Computed values

## hexagonal LiK$_{5}$S$_{3}$ (P$\bar{6}$2m, No. 189)
r²SCAN results
volume per atom: 31.4 Å³ per atom

## Si4CGe3 (Amm2), -3% uniaxial strain along [100]
PBEsol results
volume per atom: 18.0 Å³ per atom